Simulation summary

Calculations on plasma-free ALD of ruthenium on (10-15)-oriented ruthenium (first pulse Ru(C6H6)(chd), second pulse CH3OH) (doses: 10 Pa for 2 s then 100 Pa for 10 s, with 5 s purges, chd: 1,3-cyclohexadiene) with a mean-field microkinetic model on rev-vdW-DF2 (worse than guessing on published processes) (remark: this model missed its lab check; every site acts as a step edge in the model; the precursor already loosens a ligand as it lands; the model has no sink for the precursor's carbon, so any that stays limits growth; no growth of Ru, with solid C favoured; that may be false, as this functional puts deposition too far uphill) yield a net Ru growth per cycle (100 °C) of 0.00 atoms/nm², a net Ru growth per cycle (200 °C) of 0.00 atoms/nm², a net Ru growth per cycle (300 °C) of 0.00 atoms/nm² and a net Ru growth per cycle (400 °C) of 0.00 atoms/nm².